DFT results

GGA-PBEsol gives Ti2NbSn [Cmcm] a Debye temperature (elastic) of 368.7 K. DFT-LDA gives a freestanding sheet of Mo2S2SeTe [Pm] (number of layers: 3) (remark: doubtful) an ionization potential of 4.27 eV.